DFT results

Within r²SCAN with HSE06 band edges, C on O's site in cubic Sc2O3 (Ia-3) (remark: an unsure finite-size correction; a charge may not be stable; the host's gap may be too narrow) is found to have a transition level above valence band (+4/+3) of 2.44 eV and a transition level below conduction band (+4/+3) of 3.25 eV.
A surface O atom (bonded to 2 Ti, and to Ti of the adsorbate; 0.9 Å below the adsorbate-free surface's top heavy atom) beside the adsorbed product of the step O-H* + TiCl4 → O-TiCl3* + HCl on OH-terminated anatase TiO2(001) (4.7 terminal OH nm⁻²) (at a coverage of 0.78/nm²) was studied in r²SCAN ΔSCF on r²SCAN+rVV10 geometries (remark: its lab check passed, but had no case like this; the real surface's full reconstruction is left out; the product may have lower forms), where its core-level O 1s binding energy (from the vacuum level of the adsorbate-free surface, calibrated to one measured line) equals 535.71 eV, its core-level O 1s binding-energy shift (relative to the substrate's own line) equals 0.06 eV, its initial-state part of the O 1s shift (relative to the substrate's own line) equals -0.08 eV and its final-state (screening) part of the O 1s shift (relative to the substrate's own line) equals 0.14 eV.
The etch reaction HfO2(s) + 4 CH3COOH(g) → Hf(CH3COO)4(g) + 2 H2O(g) of bulk crystalline HfO2 (P21/c) was studied in RPBE//r²SCAN+rVV10 (remark: only r2SCAN+rVV10 has a lab check's verdict), where its overall reaction energy per atom removed equals -0.01 eV.
Within rev-vdW-DF2//r²SCAN+rVV10, the etch step (*Si)2(*SiCl)Si• + XeF2(g) → (*Si)2(*SiCl)SiF + XeF(g) (the dangling bond taking F from XeF2) on (2×1) Si(100) with one chlorine atom chemisorbed on each atom of the surface dimers (lateral cell size: 1.18 nm²) (remark: r2SCAN+rVV10 missed its lab check on barriers; no saddle was found; semilocal DFT tends to lower or remove radicals' barriers) is found to have an overall barrier (largest rise from any state to a later one, desorption included) of 0.18 eV.
Within HISS, self-trapped holes (a peroxide at charge +2) in amorphous In-Ga oxide (In:Ga = 1:5) (on atoms within a few Å of an O site at the top of the valence band, originally bonded to Ga at 1.77 Å, Ga at 1.81 Å) (remark: a learned potential made the glass; not checked against measurements, and a related check on crystals missed; a single hole may be bound too weakly; one site in one model) is found to have an effective correlation energy U of -0.60 eV.
Within GGA-PBEsol, the band of the antisymmetric N-C stretch of CH3 bonded to N (mixed with the rock of CH3 bonded to N; one mode per cell) at the reacting site before the step O-H* + O-Hf(C5H5)(NMe2)2* → (O)2Hf(C5H5)(NMe2)* + HNMe2 (earlier: HfCp(NMe2)3 binds at O-H and loses NMe2 as HNMe2) on amorphous SiO2 with 4.1 OH per nm² (1.5 nm² cell) (remark: such values missed their lab check in r2SCAN+rVV10; one small patch, and a learned potential made the glass) is found to have a harmonic wavenumber of 1165 cm-1.
Within HSE, substitutional C on the Se site in freestanding 1T-SnSe2 monolayer (remark: depends on the cell's size; the same atoms are lower as another defect; a lower bound, as the guest's own compounds aren't counted; not checked against measurements) is found to have a formation energy when neutral (Sn-rich, with C from graphite) of 4.00 eV and a formation energy when neutral (Se-rich, with C from graphite) of 4.60 eV.
gaseous AlFBr2 (name: dibromofluoroaluminium) was studied in ωB97M-V//ωB97X-D3(BJ), where its change in the cation's energy on relaxing from the neutral's geometry equals -0.52 eV and its change in the anion's energy on relaxing from the neutral's geometry equals -1.05 eV.
an isolated neutral Be–Rb atom pair (lowest state identified, negative values mean the rubidium end is negative) was studied in scalar-relativistic r²SCAN, where its dipole moment (0.1 Å apart) equals 0.37 D, its dipole moment (0.125 Å apart) equals 0.17 D, its dipole moment (0.15 Å apart) equals 0.04 D, its dipole moment (0.2 Å apart) equals -0.04 D, its dipole moment (0.25 Å apart) equals 0.06 D and its dipole moment (0.3 Å apart) equals -0.04 D.
Within r²SCAN+rVV10, a free-standing (001) film of 6 cation layers cut from monoclinic (P21/c) ZrO2 (with 2 HF taken up on each face per 27 Å² cell) (remark: not checked against measurements; sensitive to the arrangement of H) is found to have a magnitude of the difference between its faces' vacuum levels of 0.00 eV and a change in ionisation energy from the bare film (from the bulk band edge, mean of both faces) of -0.27 eV.
gaseous SiMe(SH) (name: methyl(sulfanyl)silicon) was studied in PBE0-D3(BJ)//ωB97X-D3(BJ) (remark: not checked against measurements), where its vertical ionization energy equals 8.49 eV, its adiabatic ionization energy equals 8.07 eV, its vertical electron affinity equals 0.42 eV, its adiabatic electron affinity equals 0.65 eV and its anion vertical detachment energy equals 0.75 eV.
TiO2 (rutile) ((110) film strained 50% of the way to the lattice of WO2, space group Imma, the ideal rutile cell's axes a ≤ b, single domain at 0 K and fixed strain) was studied in GGA-PBEsol (remark: the same calculation in r2SCAN+rVV10 missed its lab check; undoped rutile TiO2 comes out much too soft), where its permittivity between fields of ±1 MV/cm (normal to the film) equals 105, its polarization induced by 1 MV/cm (normal to the film) equals 9.18 μC/cm² and its energy density stored at 1 MV/cm (normal to the film) equals 4.39 J/cm³.
Within r²SCAN + defect scattering theory, Mo on Al's site in Al5Mo (R-3c) (the 12c Al site) (remark: not checked against measurements) is found to have a residual resistivity in the dilute limit (averaged over directions) of 51.4 μΩ cm per at.%, a residual resistivity in the dilute limit (along a) of 53.6 μΩ cm per at.% and a residual resistivity in the dilute limit (along c) of 46.9 μΩ cm per at.%.
CO2 on the (111) surface of rhodium was studied in detailed balance with unit sticking on rev-vdW-DF2 (remark: this method missed its lab check on binding energies), where its log10 of the desorption rate constant in s⁻¹ (200 °C) equals 12.3, its log10 of the desorption rate constant in s⁻¹ (300 °C) equals 12.4 and its log10 of the desorption rate constant in s⁻¹ (400 °C) equals 12.5.
One Ne atom in hydrogenated amorphous carbon (a-C:H, 36 at.% H, C96H54 cell) (most stable site in a single supercell, center 2.42 Å from the nearest unperturbed host atom, shortest guest–host distance d(Ne–H) = 2.48 Å) was studied in r²SCAN+rVV10 (remark: not checked against measurements; the glass is a bond-switching model), where its solution energy (from the free gas, negative if bound) equals -0.14 eV and its zero-point correction to the solution energy equals 0.01 eV.
Within r²SCAN+rVV10, WF6 adsorbed on hydroxylated monoclinic HfO2(-111) with 2.3 × 10¹⁴ terminal and 2.3 × 10¹⁴ bridging OH per cm² (non-dissociative adsorption, θ = 0.76 nm⁻²) is found to have a shortest bond from adsorbate F to surface Hf of 2.09 Å, a shortest bond from adsorbate W to surface O of 1.95 Å, a shortest hydrogen bond (O-H···F, from the surface's H to the acceptor) of 2.15 Å and a largest change in W-F bond length on adsorption of 0.315 Å.
Within r²SCAN, the hydrogen-decorated oxygen vacancy close to the a-Al2O3/bixbyite-In2O3(001) interface (0.1 Å from interface 1 on the amorphous Al2O3 side) (remark: one site in one model; a nearby site is lower; a lower state of another sort isn't counted; a lower structure may be missing; the passivant doesn't stay bonded at the defect; not checked against measurements) is found to have a binding energy (positive if bound) relative to interstitial H 4.9 Å into the amorphous Al2O3 (Fermi level at the VBM of bixbyite In2O3) of 0.07 eV, a binding energy (positive if bound) relative to interstitial H 4.9 Å into the amorphous Al2O3 (Fermi level at mid-gap of bixbyite In2O3) of 0.07 eV and a binding energy (positive if bound) relative to interstitial H 4.9 Å into the amorphous Al2O3 (Fermi level at the CBM of bixbyite In2O3) of 0.07 eV.
trisilylamine adsorbed on bare Ge(100), with buckled dimers (p(2×2)) (non-dissociative adsorption, θ = 0.78 nm⁻²) was studied in r²SCAN+rVV10 (remark: at best metastable, as a reacted form is lower in r2SCAN+rVV10), where its deformation energy of the surface equals 0.16 eV, its deformation energy of the adsorbate equals 0.42 eV, its interaction energy of the deformed adsorbate and surface equals -1.38 eV and its nonlocal dispersion term of the adsorption energy equals -0.47 eV.
A Si atom (bonded to 1 N at 1.67 Å and 3 C at 1.89 to 1.90 Å; bonded to the added N; 5.7 Å into the 4H-SiC from the interface at the Si face (0001) of 4H-SiC) at a C vacancy with 3 N in place of 3 Si beside it (charge -3; 3.8 Å into the 4H-SiC from the interface at the Si face (0001) of 4H-SiC) in a stack of SiO2 on the polar faces of 4H-SiC was studied in r²SCAN ΔSCF on HSE06 geometries (remark: atoms' shifts narrowly missed their lab check; one small model of the interface; includes a wider rearrangement of the stack; atoms move off their sites; the frozen core made Si's shifts 12% too large in test molecules), where its core-level Si 2p binding-energy shift (relative to the mean line inside the 4H-SiC without the defect) equals -0.87 eV.
The initial uptake of tetrakis(ethylmethylamido)hafnium after the inhibitor acetic acid (100 Pa; a layer with a one-molecule gap in each cell wherever it stays) on uncovered W(110) vs. NH2/NH-terminated amorphous Si3N4 (4.3 and 4.3 per nm² respectively) (precursor partial pressure 10 Pa) was studied in transition-state theory on optB88-vdW//r²SCAN+rVV10 (no better than guessing on published processes) (remark: r2SCAN+rVV10 missed its lab check on sticking probabilities; first steps on ideal surfaces, not a film's selectivity; one patch of a glass that a learned potential made; the slab has a lower form; this approach missed its lab check on selectivity; uptake on Si3N4 may be too low; uptake on W(110) is rough), where its log10 of the uptake rate on W(110) over that on Si3N4 (150 °C) equals -17.8, its log10 of the uptake rate on W(110) over that on Si3N4 (250 °C) equals -14.8 and its log10 of the uptake rate on W(110) over that on Si3N4 (350 °C) equals -12.7.
the reaction Ti(N(CH3)2)* → Ti* + N(CH3)2* on Al-terminated γ-TiAl(110) was studied in harmonic transition-state theory on rev-vdW-DF2 (remark: this method missed its lab check on barriers), where its log10 of the forward rate constant in s⁻¹ (200 °C) equals 2.0, its log10 of the forward rate constant in s⁻¹ (300 °C) equals 3.8, its log10 of the forward rate constant in s⁻¹ (400 °C) equals 5.1 and its log10 of the backward rate constant in s⁻¹ (300 °C, per site at unit coverages) equals 9.4.
A surface Si atom (bonded to 3 N, and to F of the adsorbate; 1.5 Å below the adsorbate-free surface's top heavy atom) beside reacted MoF6 (split into F5H2MoN (with NH2 from the slab, with no bond to the surface) and F (on Si)) on NH2/NH-terminated β-Si3N4(0001) with 6.0 NH2 nm⁻² and 6.0 NH nm⁻² (at a coverage of 0.67/nm²) was studied in HSE06 ΔSCF on r²SCAN+rVV10 geometries (remark: its lab check passed, but had no case like this; other products may be lower), where its core-level Si 2p3/2 binding energy (from the vacuum level of the adsorbate-free surface, calibrated to one measured line) equals 105.32 eV and its core-level Si 2p3/2 binding-energy shift (relative to the substrate's own line) equals 0.64 eV.
Within ωB97M-V/SMD//B3LYP-D4 with no outer waters, aqueous [NbO(H3SiO4)(OH)3(H2O)]⁻ (distorted octahedral, singlet, ligand bound by 1 O, protonated at O ×3; ligand, in any protonation state: silicate) is found to have an intrinsic atomic orbital charge on Nb of 1.81 e, an intrinsic atomic orbital charge on the H3SiO4 ligand of -0.69 e, a mean intrinsic atomic orbital charge per hydroxide ligand of -0.50 e, an intrinsic atomic orbital charge on the oxo ligand of -0.74 e, an intrinsic atomic orbital charge on the water ligand of 0.12 e and an intrinsic atomic orbital charge on the most positive H of 0.425 e.
Within HSE, interstitial hydrogen in amorphous indium gallium zinc oxide (In:Ga:Zn = 1:3:2) (averaged over sites) (remark: a learned potential made the glass; not checked against measurements; in r2SCAN it would probably ionise first at some sites) is found to have a lowest single-hop barrier (charge -1, H moves among the metals) of 0.78 eV.